Computed values

Formula & Symmetry & Case & Functional & Remark & Result \\
\hline
TiZrCN & R3m & -2.4% strain applied along the [1$\bar{1}$00] axis & v2-sregTM & - & density of states N(E) averaged over approximately E$_{F}$ ± 0.2 eV 0.302 states/eV per atom; average v$_{F}$ 6.609 10⁵ m/s \\
Cr$_{2}$MoSe$_{4}$Te$_{2}$ & P3m1 & under 3 GPa & LDA & not the ground state; doubtful & V/N 20 A^3/atom \\